According to r2SCAN, a Ga atom (bonded to 4 O; 2.89 Å from the defect) at interstitial H (charge -1; as H on metal; nearest metals Zn at 1.7 Å, In at 2.0 Å, Ga at 2.9 Å, Zn at 2.9 Å and Zn at 3.2 Å) in a-InGaZnO (In:Ga:Zn = 3:1:2) (remark: not checked against measurements; a learned potential made the glass; usually not the lowest form at this charge; without the cell's charged background, about 0.2 eV higher per unit of positive charge; with the core hole its sign may differ) has a Ga 1s binding energy shift in the initial-state approximation, relative to the Ga mean in the pristine film of -0.05 eV and a Ga 1s binding energy shift in the initial-state approximation, relative to the same atom without the defect of -0.01 eV.
According to r2SCAN-D4//ωB97X-D3(BJ), the gas-phase dissociative ionization e⁻ + GeH(NH2)2 → Ge(NH2)2⁺ + H + 2 e⁻ (remark: not checked against measurements) has a thermochemical threshold at 0 K of 9.80 eV.
At the HSE06 level, a substitutional Ti impurity at the W site in 2H-WS2 [P63/mmc, hexagonal] (chemical potentials referenced to the elemental phases) (remark: a hybrid suits this metal reservoir poorly; not checked against measurements) shows a formation energy for EF in the middle of the band gap of -1.26 eV, a most stable charge state with the Fermi level at midgap of -1 e, a defect formation energy ΔHD,q (q = 0, EF = EV) of -0.70 eV, a defect formation energy ΔHD,q (q = -1, EF = EV) of -0.46 eV and a defect formation energy ΔHD,q (q = -2, EF = EV) of 0.35 eV.
According to scalar-relativistic PBE0, the isolated neutral Rb–Sn diatomic system (lowest state found, referenced to the free atoms) (remark: not checked against measurements) has a V(r = 2.2 Å) of 2.991 eV, a V(r = 2.4 Å) of 1.126 eV, a V(r = 2.6 Å) of -0.130 eV and a V(r = 2.8 Å) of -0.845 eV.